DFT (r2SCAN) predicts that As8Sc7Ti (#225) has a modulus of elasticity in shear of 64 GPa and a Young's modulus of elasticity of 157 GPa.
DFT (r2SCAN) gives LiSi2P3 (Cmc21) a net spin moment of 0.00 μB per atom.